{"formula": "V-Cr-Mn compound V2CrMn", "sg": "No. 123", "xc": "hybrid DFT (HSE06)", "bulk modulus B0 [GPa]": 262}
{"formula": "double perovskite Ba2ZnMoO6", "xc": "MACE-MPA-0 (machine-learned potential)", "bulk modulus B0 [GPa]": 111}
{"formula": "ordered Rb1.5KLi0.5Sb", "sg": "No. 166", "xc": "PET-OMAD-S (machine-learned potential)", "bulk modulus B0 [GPa]": 13}
{"formula": "lithium niobium ruthenium silicide LiNbRuSi", "sg": "No. 216", "xc": "DFT-LDA", "bulk modulus B0 [GPa]": 201}
{"formula": "InAl5As3Bi3", "sg": "P3m1", "case": "on the lattice of InAl5As3Sb3", "xc": "DFT (r2SCAN)", "bulk modulus B0 [GPa]": 65}
{"formula": "Ir-Pb compound Ir2Pb", "sg": "No. 62", "case": "at the lattice parameters of Ir2Sn", "xc": "DFT (r2SCAN)", "bulk modulus B0 [GPa]": 281}
{"formula": "ordered Y2Ga0.5In0.5N3", "sg": "No. 12", "xc": "PET-OMat-S (machine-learned potential)", "bulk modulus B0 [GPa]": 153}
{"formula": "Cr-Mo compound Cr2Mo5", "sg": "No. 12", "xc": "hybrid DFT (HSE06)", "bulk modulus B0 [GPa]": 284}